DFT results

crystal, space group, system, functional, remark, result
LuFrS2, P6_3/mmc, "(11-20) face, d_slab = 4.0 Å", GGA-PBEsol, -, E_vac − E_VBM 5.0 eV
Ga2Te5, -, two-dimensional crystal, r²SCAN, -, E_vac − E_VBM 5.2 eV
SnHgS, P3m1, -, HSE12, -, CBM effective mass 0.23 m_0
RuMoNb3, Cmcm, "(010) face, d_slab = 16.1 Å", optPBE-vdW, -, electron work function 4.2 eV
CdGaAsS, R3m, "(11-20) surface, 4.0 Å film", MS-B86bl, -, E_vac − E_VBM 5.7 eV
Ir2K3O6, R-3, "neutral iridium vacancy (site 1 of 3), 44-atom simulation cell", HSE, "doubtful: differences from other cells or methods may come from unequal k-meshes, smearings or other settings", highest spin magnetic moment among all atomic sites 1.146 μ_B
Sn2Au3Pd2, C2/m, "(010) face, d_slab = 7.0 Å", HSE, doubtful, density of electronic states g(E) within roughly 0.2 eV on either side of the Fermi level 0.302 states/eV per atom
Pt10GeSi4, C2/m, "(110) face, d_slab = 10.7 Å", r²SCAN, -, average nearest-neighbor distance ⟨dNN⟩ 2.398 Å; geometric slab thickness excluding atomic radii 9.655 Å; minimum distance between any two atoms 2.319 Å
double perovskite WCoBa2O6, -, "antimony at the cobalt position, sublattice concentration 1/4", GGA-PBEsol, -, density of electronic states g(E) within roughly 0.4 eV on either side of the Fermi level 0.257 states/eV per atom; near-EF spin polarization -86.63 %; net μ_spin per cell 7.602 μ_B; highest spin magnetic moment among all atomic sites 2.389 μ_B
Ga2AlInP3As, Pm, -, r²SCAN, -, bulk modulus B 79 GPa
Zn5SeTe4, I-4m2, -, r2SCAN+SOC, -, CBM effective mass 0.11 m_0
Pt3V, P6_3/mmc, "(0001) face, d_slab = 6.7 Å", GGA-PBEsol, -, density of electronic states g(E) within roughly 0.2 eV on either side of the Fermi level 0.758 states/eV per atom; highest spin magnetic moment among all atomic sites 0.614 μ_B
Al4B4P2Sb5As, P1, -, r²SCAN, -, average volume per atom 21 A^3/atom
ZnCaSi, P6_3/mmc, -, BEEF-vdW, -, density of electronic states g(E) within roughly 0.4 eV on either side of the Fermi level 0.248 states/eV per atom
UNaKCsCl6, F-43m, -, OFR2, -, average volume per atom 31 A^3/atom
Hf4C2AsSe, P-6m2, "(11-20) surface, 5.1 Å film", PET-OMAD-S (machine-learned potential), -, surface energy 2.3 J/m^2
AuCs3Ge4, Pmmn, "(100) face, d_slab = 7.1 Å", HSE, -, theoretical minimum direct band gap 1.147 eV
Mo, -, "(001) film, about 8 Å thick, with W for the outermost Mo", HSE12s, -, electron work function 4.3 eV
Ru5Nb2Ti3, P4/mmm, "(101) face, d_slab = 12.0 Å", HSE, -, theoretical energy band gap 0.0 eV
Sn7MgO8, I4mm, "bismuth at the tin position (site 4 of 7), sublattice concentration 1/14", TM, -, theoretical highest occupied to lowest unoccupied eigenvalue gap 0.000 eV
Ti6C2N, P4_2/mnm, "(100) face, d_slab = 9.9 Å", HSE12s, -, electron work function 3.0 eV
PtNb2Si2, P4/mbm, "neutral silicon-on-platinum antisite defect, 30-atom simulation cell", HSE, -, density of electronic states g(E) within roughly 0.4 eV on either side of the Fermi level 0.424 states/eV per atom
Cu3AsSe4, Pmn2_1, "neutral selenium interstitial, 32-atom simulation cell", LDA, -, density of electronic states g(E) within roughly 0.4 eV on either side of the Fermi level 0.422 states/eV per atom
sellaite (MgF2), -, "(001) face, d_slab = 13.8 Å", r²SCAN, -, surface energy 1.2 J/m^2
Cu2Ni7, P-62m, "neutral nickel vacancy (13-fold site), 27-atom supercell, Cu-rich conditions", SevenNet-l3i5 (machine-learned potential), -, defect formation energy 1.4 eV
Bi2RuNaO6, R3, "neutral sodium interstitial, 30-atom simulation cell", optB88-vdW, -, density of electronic states g(E) within roughly 0.4 eV on either side of the Fermi level 0.507 states/eV per atom
Ni4PdCoPt2Si4, I4mm, -, HSE, -, theoretical energy band gap 0.0 eV
Al2Fe2La2C, C2/m, "(010) face, d_slab = 8.4 Å", r2SCAN+rVV10, -, surface energy 1.8 J/m^2
Sn3CdO4, P2_1/m, "neutral tin-on-cadmium antisite defect, 32-atom supercell, elemental reference states", r²SCAN, doubtful: it includes the strain energy of another functional's geometry, defect formation energy -1.2 eV
NiCs2Po2, Immm, -, r²SCAN, -, average volume per atom 40 A^3/atom
TaHfSSe3, P3m1, "neutral tantalum interstitial, 24-atom simulation cell", MS0, -, density of electronic states g(E) within roughly 0.4 eV on either side of the Fermi level 0.461 states/eV per atom
CdMgCa4P2As2, Cm, -, GGA-PBEsol, -, CBM effective mass 0.36 m_0